DFT results

- ordered WSeS0.5Te0.5 (Cm, monoclinic): vdW-DF-C09 (remark: doubtful: it includes the strain energy of another functional's geometry) energy of mixing from W2S3Te and W2Se3Te in the Imm2 structure 7.698 meV/atom